DFT results

When the (10$\bar{1}$0) facet of Mn$_6$Ge$_2$P (P$\bar{6}$2m, no. 189) (21.9 Å thick film) is calculated with r2SCAN meta-GGA, the total magnetic moment per atom is 2.06 μB per atom.

When FePd$_5$ (Cmmm, no. 65) is calculated with r2SCAN meta-GGA, the total magnetic moment per atom is 0.86 μB per atom.

When the (110) facet of Pt$_3$PdNi$_4$ (P4mm, no. 99) (3.8 Å thick film) is calculated with HSE06 hybrid DFT (remark: doubtful: the cells may be in different spin or electronic states, so their differences needn't come from the stated change), the total magnetic moment per atom is 0.72 μB per atom.

We ran HSE06 hybrid DFT on NpOSe (P4/nmm, no. 129) and found that its total magnetic moment per atom is 1.00 μB per atom.

We ran r2SCAN meta-GGA on the (10-10) surface of Ru3Co (P63/mmc) (9.1 Å film) and found that its total magnetic moment per atom is 0.58 μB per atom.

We ran HSEsol on Gd$_2$ZrO$_5$ (Cmcm, no. 63) and found that its total magnetic moment per atom is 1.75 μB per atom.

When a (100) surface slab of TaGeSb (thickness t ≈ 7 Å (ordered-cell indices), V substitution at the outermost Ta sites) is calculated with HSE06 hybrid DFT, the total magnetic moment per atom is 0.34 μB per atom.

We ran optPBE-vdW on an isolated sheet of Ca$_2$MnBr$_6$ (C2/m, no. 12) (1-layer slab) and found that its total magnetic moment per atom is 0.56 μB per atom.

When Co6Pd (I4/mmm) is calculated with vdW-DF, the total magnetic moment per atom is 1.46 μB per atom.

When MgTb (Pm-3m) is calculated with mBEEF, the total magnetic moment per atom is 3.23 μB per atom.

We ran vdW-DF2 on the (311) facet of L12 trinickel aluminide (5.3 Å thick film) and found that its total magnetic moment per atom is 0.16 μB per atom.

We ran r2SCAN meta-GGA on manganese aluminum (P4/mmm, no. 123) and found that its total magnetic moment per atom is 1.27 μB per atom.

When the (11$\bar{2}$0) facet of FrCrSe$_2$ (R3m, no. 160) (7.7 Å thick film) is calculated with r2SCAN+SOC, the total magnetic moment per atom is 0.75 μB per atom.

We ran r2SCAN meta-GGA on the (100) facet of RhCo$_5$Ni$_2$ (Pmmn, no. 59) (4.0 Å thick film) and found that its total magnetic moment per atom is 1.55 μB per atom.

We ran r2SCAN meta-GGA on a (100) surface slab of FePt$_8$ (roughly 8 Å in thickness, a {110} face of the cubic parent, outermost platinum substituted with palladium) and found that its total magnetic moment per atom is 0.68 μB per atom.

When a sheet of V2CdBr6 (C2/m) (1 layer) is calculated with rVV10 (remark: not the ground state), the total magnetic moment per atom is 0.67 μB per atom.

We ran HSE06 hybrid DFT on the (001) facet of potassium perruthenate (I4$_1$/a, no. 88) (12.6 Å thick film) and found that its total magnetic moment per atom is 0.17 μB per atom.

We ran DFT (PBEsol) on the (010) surface of Y6CoBr10 (P-1) (8.0 Å film) and found that its total magnetic moment per atom is 0.05 μB per atom.

We ran DFT (PBEsol) on the (110) facet of PdCrO$_4$ (I4$_1$md, no. 109) (8.9 Å thick film) and found that its total magnetic moment per atom is 0.16 μB per atom.

When FeNiCu$_2$ (P4mm, no. 99) is calculated with rMS-RPBEl, the total magnetic moment per atom is 0.84 μB per atom.

We ran vdW-DF2 on Fe$_5$Al$_4$Si (P4/mmm, no. 123) and found that its total magnetic moment per atom is 0.20 μB per atom.

When V$_2$Fe$_5$Pt (C222, no. 21) is calculated with SCAN+rVV10 (remark: doubtful), the total magnetic moment per atom is 1.14 μB per atom.

When the (10-10) surface of Nb2FeGa3 (P63/mmc) (4.4 Å film) is calculated with HISS, the total magnetic moment per atom is 0.25 μB per atom.

When the (11-20) surface of AgCuF6 (R-3) (5.2 Å film) is calculated with DFT (PBEsol), the total magnetic moment per atom is 0.00 μB per atom.

We ran HSE06 hybrid DFT on the (10$\bar{1}$0) facet of BaCoO$_2$ (P3$_1$21, no. 152) (11.5 Å thick film) and found that its total magnetic moment per atom is 0.75 μB per atom.

When B19 TiAu (Pmma) is calculated with SCAN+rVV10, the total magnetic moment per atom is 0.53 μB per atom.

When NaLiMnI3Br (P1) is calculated with vdW-DF-C09, the total magnetic moment per atom is 0.71 μB per atom.

We ran DFT (PBEsol) on a (110) surface slab of TiVO$_4$ (approximately 14 Å in thickness, {112}-oriented in the parent tetragonal frame, selenium in place of the outermost oxygen) and found that its total magnetic moment per atom is 0.15 μB per atom.

When MnAlSi (P4/nmm, no. 129) is calculated with DFT (PBEsol), the total magnetic moment per atom is 0.53 μB per atom.

When Fe5Ir4 (I4/mmm) is calculated with mBEEF (remark: not the ground state), the total magnetic moment per atom is 1.65 μB per atom.

We ran r2SCAN meta-GGA on the (110) facet of Rh$_3$Co$_7$ (Amm2, no. 38) (3.9 Å thick film) and found that its total magnetic moment per atom is 1.73 μB per atom.

When the (11$\bar{2}$0) facet of RbMgCrBr$_6$ (P312, no. 149) (13.3 Å thick film) is calculated with optPBE-vdW, the total magnetic moment per atom is 0.33 μB per atom.